Computed values

crystal; symmetry; system; functional; remark; result
Zr5O2(100) surface; C2/c; -; RPBE; -; H adsorption energy (RPBE) -0.929 eV
Ag5InSn; C2/c; -; RPBE; -; "H adsorption energy (RPBE) 0.353 eV; E_ads of CO (RPBE) -0.16 eV; energy of adsorption of H minus that of CO using the Hammer–Hansen–Nørskov revised PBE (RPBE) functional 0.51 eV"
Y3Pd(010) surface; Pnma; -; RPBE; -; "H adsorption energy (RPBE) -0.994 eV; E_ads of CO (RPBE) -2.45 eV; energy of adsorption of H minus that of CO using the Hammer–Hansen–Nørskov revised PBE (RPBE) functional 1.45 eV"
NiAgIn4; P4/mmm; (101) surface; RPBE; relaxed again to a volume 9% larger than its try's; "H adsorption energy (RPBE) -0.009 eV; E_ads of CO (RPBE) -0.91 eV; energy of adsorption of H minus that of CO using the Hammer–Hansen–Nørskov revised PBE (RPBE) functional 0.90 eV"
ScPd2Sn2; Pmmn; -; RPBE; −0.16 eV and +0.20 eV on other faces; H adsorption energy (RPBE) -0.33 eV
Hf2WSi2; P4/mbm; -; RPBE; -; H adsorption energy (RPBE) -1.06 eV
TiTaC2; R-3m; (10-14) surface; RPBE; -; "H adsorption energy (RPBE) 0.17 eV; N adsorption energy (RPBE) 0.47 eV; RPBE adsorption energy difference E_ads(H) − E_ads(N) -0.30 eV"
Nb3Te2(001) surface; I4/mmm; -; RPBE; -; H adsorption energy (RPBE) 0.29 eV
A15 Mo3Al; Pm-3n; (100) surface; RPBE; -; "H adsorption energy (RPBE) -0.80 eV; E_ads of OH (RPBE) -1.19 eV; energy of adsorption of H minus that of OH using the Hammer–Hansen–Nørskov revised PBE (RPBE) functional 0.39 eV"
GdNiSi2(131) surface; Cmcm; -; RPBE; -; "H adsorption energy (RPBE) -0.10 eV; E_ads of OH (RPBE) -0.74 eV; energy of adsorption of H minus that of OH using the Hammer–Hansen–Nørskov revised PBE (RPBE) functional 0.64 eV"
Ti4SiBi2(110) surface; I4/mcm; -; RPBE; -; H adsorption energy (RPBE) -0.94 eV
Ni5B2; C2/c; (11-1) surface; RPBE; -; H adsorption energy (RPBE) -0.57 eV
HfRhSn(11-22) surface; P-62c; -; RPBE; -; "H adsorption energy (RPBE) -0.64 eV; E_ads of CO (RPBE) -1.438 eV; energy of adsorption of H minus that of CO using the Hammer–Hansen–Nørskov revised PBE (RPBE) functional 0.79 eV"
Mn3Ga2Al2(001) surface; P4/mmm; -; RPBE; -; "H adsorption energy (RPBE) -0.13 eV; E_ads of OH (RPBE) -0.25 eV; energy of adsorption of H minus that of OH using the Hammer–Hansen–Nørskov revised PBE (RPBE) functional 0.13 eV"
Lu3Hg5Tl; P63/mcm; (10-10) surface; RPBE; relaxed again to a volume 8% larger than its try's; H adsorption energy (RPBE) -0.45 eV
Mn3Co3Ga2(001) surface; Pmmm; -; RPBE; -; "H adsorption energy (RPBE) -0.44 eV; Cl adsorption energy (RPBE) -1.55 eV; RPBE adsorption energy difference E_ads(H) − E_ads(Cl) 1.11 eV"
moncheite (platinum ditelluride); -; (0001)-oriented surface, slab: large; RPBE; -; "H adsorption energy (RPBE) 1.02 eV; S adsorption energy (RPBE) 1.07 eV; RPBE adsorption energy difference E_ads(H) − E_ads(S) -0.05 eV"
L21 Co2ZrSn(110) surface; -; -; RPBE; -; "H adsorption energy (RPBE) -0.72 eV; Cl adsorption energy (RPBE) -1.94 eV; RPBE adsorption energy difference E_ads(H) − E_ads(Cl) 1.22 eV"
Zn2SeS(112) surface; P-4m2; -; RPBE; -; H adsorption energy (RPBE) 1.65 eV
HfZn; Pm-3m; -; RPBE; -; H adsorption energy (RPBE) -0.99 eV
Hf4GaN2(130) surface; Cmcm; -; RPBE; -; "H adsorption energy (RPBE) -1.15 eV; E_ads of OH (RPBE) -1.937 eV; energy of adsorption of H minus that of OH using the Hammer–Hansen–Nørskov revised PBE (RPBE) functional 0.79 eV"
Nb4InC2; Cmcm; -; RPBE; -; H adsorption energy (RPBE) -0.93 eV
Ba2Ni2Zn(0001) surface; R-3m; -; RPBE; -; "H adsorption energy (RPBE) -0.42 eV; S adsorption energy (RPBE) -2.44 eV; RPBE adsorption energy difference E_ads(H) − E_ads(S) 2.01 eV"
Ni4PdPt3; P4/mmm; (112) surface; RPBE; -; H adsorption energy (RPBE) -0.35 eV
CaNi2SiP(112) surface; P4/nmm; -; RPBE; -; "H adsorption energy (RPBE) -0.386 eV; E_ads of CO (RPBE) -1.42 eV; energy of adsorption of H minus that of CO using the Hammer–Hansen–Nørskov revised PBE (RPBE) functional 1.03 eV"